Within HISS, the (010) surface of KMnCl3 (space group P21/m) (7.8 Å film) (remark: not the ground state) is found to have an ionization energy of 7.76 eV.
Within DFT (r2SCAN), a Hf$_{4}$MoPd$_{3}$(110) slab (space group P4/mmm) (d$_{slab}$ = 6.9 Å) is found to have a work function of 4.06 eV.
an Ag$_{2}$Zn$_{8}$Ga(001) slab (space group C2/m) (d$_{slab}$ = 6.3 Å) was studied in DFT (r2SCAN), where its mean distance to the nearest neighbour equals 2.591 Å, its distance between the film's outermost nuclei equals 5.314 Å and its shortest distance between two atoms equals 2.570 Å.
TiRu$_{5}$Si$_{4}$ (space group P4/mmm) was studied in DFT (r2SCAN), where its density of states within about 0.2 eV of the Fermi level equals 0.216 states/eV per atom.
Within optB88-vdW, the (110) surface of rock-salt SnSe (space group Fm-3m) (10.5 Å film) is found to have a surface energy of 0.52 J/m2.
The (010) surface of Ag3Zn2F8 (space group C2/m) (9.6 Å film) was studied in WC, where its density of states within about 0.2 eV of the Fermi level equals 0.365 states/eV per atom.
Within hybrid DFT (HSE06), CoGeTe (space group Pbca) is found to have a calculated smallest direct gap of 0.871 eV. In experiments on it, the band gap is 0.6 eV (orthorhombic, approximate).
an YNbN$_{2}$(010) slab (space group Pnma) (d$_{slab}$ = 6.5 Å) was studied in DFT-PBEsol, where its surface energy equals 2.25 J/m2.
Within MGGAC, a neutral vanadium self-interstitial in TaV$_{3}$Te$_{8}$ (space group P-6m2) (supercell of 36 atoms) is found to have a density of states within about 0.4 eV of the Fermi level of 0.480 states/eV per atom, a spin polarisation near the Fermi level of 53.56 %, a net spin moment of the cell of 15.66 μB and a largest spin moment on one atom of 2.428 μB.
The (100) surface of BaSrBiF2 (space group I4mm) (8.2 Å film) was studied in DFT (r2SCAN) (remark: doubtful), where its density of states within about 0.2 eV of the Fermi level equals 0.329 states/eV per atom.
Within DFT-PBEsol, the (0001) surface of CdO (space group P63/mmc) (7.1 Å film) is found to have an ionization energy of 5.35 eV.
a Hf$_{2}$CN$_{4}$(11-20) slab (space group P-3m1) (d$_{slab}$ = 7.0 Å) was studied in SevenNet-0 (machine-learned potential), where its surface energy equals 1.17 J/m2.
NbV$_{3}$Rh$_{4}$In$_{2}$ (space group Amm2) was studied in OFR2 (remark: doubtful: it includes the strain energy of another functional's geometry), where its energy of mixing from V2Rh2In and Nb2Rh2In in the I4/mmm structure equals 19.17 meV/atom.
A neutral La antisite on the Mg site in MgLaPtGe$_{2}$ (space group I-4m2) (supercell of 25 atoms) was studied in DFT (r2SCAN), where its density of states within about 0.4 eV of the Fermi level equals 0.277 states/eV per atom.
a η-AuSn$_{4}$(010) slab (space group Ccce) (d$_{slab}$ = 11.7 Å) was studied in DFT (r2SCAN), where its mean distance to the nearest neighbour equals 2.852 Å, its distance between the film's outermost nuclei equals 8.821 Å and its shortest distance between two atoms equals 2.808 Å.
Within DFT (LDA), a TiRu$_{3}$Al$_{2}$(110) slab (space group P4/mmm) (d$_{slab}$ = 8.5 Å) is found to have a work function of 4.68 eV.
Li$_{12}$Ta$_{3}$BiO$_{16}$ (space group R3m) was studied in DFT (r2SCAN), where its mean electron mass equals 1.91 m_e.
Within DFT (r2SCAN), a Mn atom occupying a Si lattice site (next to 3 Ge and 1 Sn) in Sn$_{5}$Ge$_{4}$Si$_{3}$ (space group P3m1) (1 in every 9 substituted) (remark: doubtful: the moment doesn't fit the electron count, so bands are partly filled on this k-mesh) is found to have a net spin moment of the cell of 3.667 μB and a largest spin moment on one atom of 4.121 μB.
a FeCo$_{6}$Ni$_{2}$(110) slab (space group Immm) (d$_{slab}$ = 9.3 Å) was studied in SevenNet-l3i5 (machine-learned potential), where its surface energy equals 2.72 J/m2.
Within HISS, TaSn3S4Se4 (space group P2/m) is found to have a density of states within about 0.4 eV of the Fermi level of 0.136 states/eV per atom.
a Fe$_{2}$Pd$_{3}$Au(110) slab (space group P4/mmm) (d$_{slab}$ = 5.8 Å) was studied in EAM (force field), where its surface energy equals 1.55 J/m2.
Within DFT-PBEsol, Ag2MnSnBr6 (space group R-3) is found to have a density of 5.298 g/cm³, a mean distance to the nearest neighbour of 2.704 Å, a lattice constant a of 7.075 Å, a lattice constant c of 18.84 Å and a mean distance from Ag to its 6 nearest neighbours of 2.848 Å.
Bi2SO6 (space group C2/c) was studied in HISS, where its mean electron mass equals 0.57 m_e.
a NaMg$_{2}$AlSe$_{4}$(100) slab (space group I-42m) (d$_{slab}$ = 9.4 Å) was studied in hybrid DFT (HSE06), where its calculated smallest direct gap equals 2.583 eV.